Calculated properties

1. amorphous HfO2 with 6.7 OH per nm², reaction GaCl3 → GaCl2* + Cl*, 1.19 nm² cell: rev-vdW-DF2//r²SCAN+rVV10 (remark: not checked against measurements; one patch of a glass that a learned potential made; other bonds change too) reaction energy from the separated reactants to the adsorbed products -1.69 eV
2. TiN(111), with a full layer of O in the places of the next N, and H on one O in three, reaction O-H* + Zr(NMe2)4 → O-Zr(NMe2)3* + HNMe2 (with further changes of bonds; Zr(NMe2)4 = tetrakis(dimethylamido)zirconium), 0.93 nm² cell: RPBE//r²SCAN+rVV10 (remark: not checked against measurements; other bonds change too) energy of the separated products relative to the separated reactants -1.33 eV
3. amorphous SiO₂ surface bearing 4.1 OH groups per nm², reaction Mo(MeCp)(CO)2(NO) → Mo(MeCp)(CO)(NO)* + CO (Mo(MeCp)(CO)2(NO) = dicarbonyl(methylcyclopentadienyl)(nitrosyl)molybdenum) at a full inhibitor layer of bis(dimethylamino)dimethylsilane (bound by SiMe2(NMe2)2 + H* → SiC4H12N* + C2H7N; 2.1 per nm²), surface cell area 1.45 nm²: rev-vdW-DF2//r²SCAN+rVV10 (remark: not checked against measurements; one patch of a glass that a learned potential made; the slab has a lower form) reaction energy from the separated reactants to the adsorbed products 1.69 eV